Within collision-limit rate theory on PW6B95-D3(BJ)//ωB97X-D3(BJ), the gas-phase ligand-exchange reaction HfHI$_{3}$ + AlH$_{3}$ → HfH$_{2}$I$_{2}$ + AlH$_{2}$I (remark: not checked against measurements; no saddle was found, and the real rate may be far lower; the pair may be trapped as a complex) is found to have an upper bound on log10 k$_{HPL}$ at 100 °C (k in cm³/molecule/s) of -15.2, an upper bound on log10 k$_{HPL}$ at 200 °C (k in cm³/molecule/s) of -13.6, an upper bound on log10 k$_{HPL}$ at 300 °C (k in cm³/molecule/s) of -12.5 and an upper bound on log10 k$_{HPL}$ at 400 °C (k in cm³/molecule/s) of -11.7.